Compound & Symmetry & Theory & Mean atomic volume [Å³/atom] \\
\hline
MoSbS4 & P-1 & r2SCAN+rVV10 & 21.1 \\
Fe2Nb4O13 & P-1 & r2SCAN+U+rVV10 & 11.2 \\
Ni3Ir7 & C2/m & DFT-r2SCAN & 13.3 \\
Ni3GaAs3 & Pm & r2SCAN+rVV10 & 15.2 \\
Ba2C & C2/m & DFT-r2SCAN & 38.2 \\
LiSm2YTe5 & Fddd & DFT-r2SCAN & 33.6 \\
Sc6InGaB2 & Fm-3m & DFT-r2SCAN & 20.1 \\
Al5BiP4 & R-3m & r2SCAN+rVV10 & 17.9 \\
HgBeO2 & P21 & r2SCAN+rVV10 & 12.1 \\
NbSn2Bi & C2/m & r2SCAN+rVV10 & 25.5 \\
Fe8Ti3O18 & C2/m & r2SCAN+U & 12.4 \\
Hf2N2Te & Cmc21 & DFT-HSE06 & 22.1 \\